Simulation summary

crystal  space group  case  method  remark  result
HfSb3  No. 63  -  LDA  -  mean density of states in a window of roughly ±0.4 eV centred on EF 0.390 states/eV per atom
Ba5Mg4Ga  P4/mmm  -  SG4  doubtful  mean density of states in a window of roughly ±0.2 eV centred on EF 0.810 states/eV per atom
HfFePdAl  No. 119  Ni_Al defect, 1 out of 8  PBEsol  -  mean density of states in a window of roughly ±0.4 eV centred on EF 0.684 states/eV per atom; total spin moment per cell 0.000 Bohr magnetons; maximum spin magnetic moment on a single atom 1.153 Bohr magnetons
TiAg4  No. 87  (100) surface plane, 16.1-Å-thick slab  rev-vdW-DF2  doubtful: it includes the strain energy of another functional's geometry  surface energy σ 1.74 J/m²
lanthanum platinum bismuthide  No. 186  V_Pt^× defect, periodic cell with 54 atoms  r²SCAN  doubtful  mean density of states in a window of roughly ±0.4 eV centred on EF 0.317 states/eV per atom
ZrTiMoCu  No. 216  Ta_Ti defect, 1 out of 8  r2SCAN+rVV10  -  mean density of states in a window of roughly ±0.4 eV centred on EF 0.743 states/eV per atom
Ba3MgFe2O9  No. 164  -  r²SCAN  -  lattice constant a 5.577 angstrom; c 6.847 angstrom
B27-titanium monoboride  -  -  optB86b-vdW  -  mean density of states in a window of roughly ±0.4 eV centred on EF 0.556 states/eV per atom